First-principles data

CoIrPt<sub>4</sub>Al<sub>8</sub> (C2/m), -2.4% biaxial strain in the (010) plane, other dimensions held
functional: optPBE-vdW
density of states within about 0.4 eV of the Fermi level: 0.185 states/eV per atom